[LC-ωPBE-D3(BJ)/SMD//B3LYP-D4] the aqueous cleavage of the P-F bond of [PH(O)2-F]⁻ by acid hydrolysis with H3O⁺, 3 further explicit waters, etchant at 1 mol/L, associative path (remark: this method missed its lab check; the change with temperature is unreliable; probably too high, as the hydronium must stay beside the bond): log10 k (Eyring, per bond, k in s⁻¹, 80 °C, 1 M etchant) = -1.8, log10 k (Eyring, per bond, k in s⁻¹, 160 °C, 1 M etchant) = -0.9
[r²SCAN] monolayer SnTe (SnS type), at -2% strain along the armchair axis with the other axis held, in a form with the polar displacement turned along the zigzag axis, on the polar form's lattice (remark: not checked against measurements): E − E_polar = 9.66 meV per 4-atom cell
[r²SCAN+rVV10] amorphous Al2O3 surface bearing 7.2 OH groups per nm², reaction O-H* + HfI4 → O-HfI3* + HI, 1.11 nm² surface unit cell (remark: one patch of a glass that a learned potential made; other bonds change too; the slab has a lower form): d_TS(H–I) of the bond formed in the reaction = 1.73 Å, d_TS(Hf–O) of the bond formed in the reaction = 1.92 Å, d_TS(O–H) of the bond cleaved in the reaction = 1.54 Å, d_TS(Hf–I) of the bond cleaved in the reaction = 4.11 Å, lower bound on ν_imag of the transition state = 133 1/cm, zero-point energy of the transition state less that of the separated reactants = -0.08 eV
[r²SCAN+rVV10] mono-H-terminated Si(111), one H per top-layer Si, etch step I(g) → I (on the site's own Ge), with the surface's Ge-I parted (the first reaction of I• near the Ge-Si back bond of (*Si)GeI3), surface unit cell of 1.15 nm² (remark: this method missed its lab check on barriers; a barrierless path may exist; another bond may react more easily; semilocal DFT tends to lower or remove radicals' barriers; without the halogen atom's spin-orbit coupling): transition-state energy relative to the separated reactants = 0.24 eV
[GGA-PBEsol] C11b MoSi2 with Cl substituted on Si sites at the (114)[1-10] symmetric tilt grain boundary, 0.81 nm² per solute atom (remark: not checked against measurements; the fracture surfaces are metastable): ΔW_sep per solute atom (Rice-Wang), solute at the most stable site of either fracture surface, negative for embrittlement = -3.78 eV
[r²SCAN+rVV10] graphitic-like hexagonal AlN (planarity enforced) with all-Y cation columns along c making up 8.33% of the cation sites, Al44Y4N48 periodic cell, no epitaxial constraint, relaxed lattice (remark: the same calculation in HSE06 missed its lab check): calculated bandgap (counting any defect levels) = 3.2 eV
[B2GP-PLYP-D3(BJ)//ωB97X-D3(BJ)] gas-phase dissociative electron attachment e⁻ + SiH3(tBu) → SiH2(tBu) + H⁻ (remark: not checked against measurements): thermodynamic threshold (T = 0 K) = 3.34 eV
[r²SCAN-D4/SMD//B3LYP-D4] the aqueous cleavage of the Si-H bond of SiH3-H by HF2⁻, 3 further explicit waters, etchant at 1 mol/L, associative path (remark: this method missed its lab check): relative Gibbs energy of the pre-reactive complex (25 °C, separated reactants as zero) = 24.0 kJ/mol, G(TS1) − ΣG(isolated reactants) at 25 °C (Si–F bond formation and 2 H transfers) = 68.5 kJ/mol, ΔG of the adduct intermediate with respect to the separate reactants at 25 °C = 61.1 kJ/mol, ΔG(TS2, Si–H cleavage + H transfer) vs. separated reactants at 25 °C = 56.7 kJ/mol, free energy of the product complex with respect to the isolated reactants at 25 °C = -62.2 kJ/mol